First-principles data

the gas-phase dissociative electron attachment e⁻ + Nb(NtBu)(NEt2)2 → Nb(NtBu)(NEt2)⁻ + NEt2 was studied in ωB97M-V//ωB97X-D3(BJ) (remark: not checked against measurements; a ground state's spin is unsure; spin-contaminated), where its thermochemical onset at 0 K equals 3.15 eV.
Si [Fd-3m] (under a constant hydrostatic pressure of 8 GPa, in shear on (111) along [11-2], other stresses relaxed, stress and strain counted from the hydrostatic state) was studied in r2SCAN, where its strain perpendicular to the slip plane at a shear strain of 1.4% equals 0.0 %, its strain perpendicular to the slip plane at a shear strain of 3.5% equals 0.0 %, its strain perpendicular to the slip plane at a shear strain of 7% equals 0.1 %, its strain perpendicular to the slip plane at a shear strain of 10.5% equals 0.1 %, its strain perpendicular to the slip plane at a shear strain of 14% equals 0.1 % and its strain perpendicular to the slip plane at a shear strain of 17.5% equals 0.1 %.
the reaction Mo(N(CH3)2)2* + H* → Mo(N(CH3)2)* + HN(CH3)2* on Mo/N-terminated β-Mo2N(001) was studied in optB88-vdW//rev-vdW-DF2 (remark: this method puts whole depositions too far uphill), where its ΔE_rxn (species adsorbed separately) equals 0.97 eV.
The reaction I* + H* → HI(g) (recombinative desorption) at the two atoms of one dimer (Ge-I and Ge-H) on 2×1-reconstructed Si(001), otherwise H-terminated (surface supercell of 2.36 nm²) was studied in HSE06-D3(BJ)//r²SCAN+rVV10 with a ωB97M-V cluster correction (remark: r2SCAN+rVV10 missed its lab check on barriers; a lower path may exist; a spin crossing wasn't calculated), where its energetic span of the reaction path, desorption included (largest rise from any state to a later one) equals 2.61 eV.
the protonolysis channel of the gas-phase TaF5 + (CH3)3CNH2 reaction leading to Ta((CH3)3CNH)F4 + HF was studied in ωB97X-D3(BJ), where its length of the new tantalum–nitrogen bond in the first reaction product equals 1.94 Å, its Mayer's bond order for the new tantalum-nitrogen bond in the first-listed product equals 1.27, its q_Ta (Hirshfeld, product 1) equals 0.92 e, its newly formed H–F bond distance in product 2 equals 0.93 Å and its Mayer bond order of the second product's new hydrogen–fluorine bond equals 0.97.
Within r2SCAN, the BCC W(110)/BCC W(110) contact with a cubic (B1) TiN(001) interlayer 2 atomic layers thick (bottom-to-top order, 15:12:15 commensurate interface supercell (surface cells per layer), max. strain 2.2%, layer-to-layer twist of close-packed rows 8°, then 8°) (remark: an idealized interface) is found to have a TiN/upper W interfacial interlayer spacing of 2.12 Å, a min. N-W interatomic distance, TiN/W (top interface) of 2.10 Å and a min. Ti-W interatomic distance, TiN/W (top interface) of 2.65 Å.
the gas-phase dissociation Rh(NMe2)2⁺ → Rh(NMe2) + NMe2⁺ was studied in ωB97M-V//ωB97X-D3(BJ) (remark: not checked against measurements; a ground state's spin is unsure; spin-contaminated; the ion is taken intact, though it has a lower isomer), where its 0 K dissociation energy equals 4.55 eV.
the gas-phase dissociation SeMe(SiH3) → Se(SiH3) + CH3 was studied in PBE0-D3(BJ)//ωB97X-D3(BJ) (remark: not checked against measurements), where its bond dissociation energy at 0 K equals 2.63 eV.